Q: What does PBEsol+U give for an arsenic dopant on an oxygen site in LiNbO3-type zinc metatitanate (space group R3c) (1 in 24)?
A: The net spin moment of the cell is 1 μB and the largest spin moment on one atom is 0.321 μB.

Q: What does DFT (r2SCAN) give for monoclinic Ba2Br2CP2 (space group C2/m) (remark: doubtful)?
A: The mean electron effective mass is 4.12 m_e.

Q: What does hybrid DFT (HSE06) give for a (0 1 0)-oriented surface of monoclinic CdMgSSe (space group Pm) (10.4 Å film)?
A: The surface energy is 0.44 J/m2.

Task: estimate the hybrid DFT (HSE06) result for a (11-20)-oriented surface of trigonal magnesium cadmium zinc selenide (MgCd2ZnSe4) (space group P3m1) (4.2 Å film).
Answer: mean distance to the nearest neighbour 2.490 Å, distance between the film's outermost nuclei 2.668 Å and shortest distance between two atoms 2.390 Å

Q: What does r2SCAN+SOC give for Nb5WMo4 (space group P4/mmm)?
A: The volume is 16.7 Å³/atom.

Q: What does MACE-MPA-0 (machine-learned potential) give for Al substituting for In in In2GaAsSb2 (space group I-4m2) (1 in 10)?
A: The substitution energy is -0.19 eV.

Q: What does r2SCAN+SOC give for Ti substituting for Mo (next to 4 Mo, 2 Ta and 2 W) in Ta2W3Mo3 (space group Pmm2) (1 in 12)?
A: The density of states within about 0.4 eV of the Fermi level is 0.496 states/eV per atom.

Task: estimate the HSE12+SOC result for a (1 1 0)-oriented surface of tetragonal gold copper germanide (Au3Cu2Ge) (space group P4/mmm) (8.8 Å film) (remark: doubtful).
Answer: density of states within about 0.2 eV of the Fermi level 0.237 states/eV per atom

Task: estimate the BEEF-vdW result for a (3 1 1)-oriented surface of fcc platinum (4.7 Å film).
Answer: work function 6.01 eV
Experimentally, Pt (Fm-3m) has a work function of 5.7 eV.

Q: What does DFT (r2SCAN) give for a neutral Ga-on-P antisite (site 1 of 4) in GaAl5P4As2 (space group P3m1) (36-atom cell)?
A: The mean outward shift of the defect site's first shell of neighbours is 0.104 Å and the largest shift of a host atom is 0.109 Å.

Task: estimate the optB88-vdW result for a (0001)-oriented surface of rhombohedral Nb-W compound Nb2W5 (space group R-3m) (6.4 Å film).
Answer: density of states within about 0.2 eV of the Fermi level 1.097 states/eV per atom

Q: What does DFT (PBEsol) give for a neutral titanium vacancy (site 3 of 3) in rhombohedral C3NTi3Zr (space group R3m) (32-atom cell)?
A: The density of states within about 0.4 eV of the Fermi level is 0.222 states/eV per atom.

Task: estimate the DFT (r2SCAN) result for a neutral palladium vacancy (site 2 of 4) in tetragonal Zr-Fe-Pd compound Zr2FePd9 (space group P4/mmm) (24-atom cell).
Answer: mean outward shift of the defect site's first shell of neighbours -0.022 Å and largest shift of a host atom 0.038 Å

Q: What does DFT (r2SCAN) give for a neutral H interstitial in La2Pd4InSi3 (space group P-4m2) (30-atom cell)?
A: The largest shift of a host atom is 0.136 Å.

Task: estimate the DFT (PBEsol) result for monoclinic GeSSc6Te4 (space group C2/m).
Answer: bulk modulus 73 GPa

Q: What does DFT (r2SCAN) give for a cadmium dopant on an aluminum site in FeSi-type AlPd (1 in 16)?
A: The lattice constant a is 4.888 Å, the mean distance from the doped site to its 7 nearest neighbours is 2.718 Å and the change in volume per atom is 1.444 %.